Computed values

Al3Sn2F17 (#2) by the RPA on a reaction (on r2SCAN's orbitals, with some energies from r2SCAN) (remark: from its rivals and with the correction of another form of a product) → average potential for lithium uptake down to 1.5 V in the random phase approximation 3.27 V
C21N (P-1) by r2SCAN+rVV10 → energy relative to the most stable decomposition products 44 meV/atom, cohesion energy 7.53 eV/atom, density of states at the Fermi level 0.06 per eV per atom
Cu3Cr2F17 (#13) by r2SCAN+U+rVV10 → density 4.15 g/cm^3, energy relative to the most stable decomposition products 5 meV/atom
Na2Ti2NbTe5 (Pmm2) by r²SCAN → net magnetic moment μ 0.0 Bohr magnetons per atom
dysprosium dititanate (#12) by B3LYP → average volume per atom 15 Å³ per atom
Hf2Fe3Co (#166) by r²SCAN → average volume per atom 14 Å³ per atom
Nb5TcO15 (Cc) by r²SCAN → density 5.32 g/cm^3, energy relative to the most stable decomposition products 15 meV/atom, cohesion energy 6.51 eV/atom
MgSn2O5 (#9), NM calculation by r2SCAN+U+rVV10 → density 6.01 g/cm^3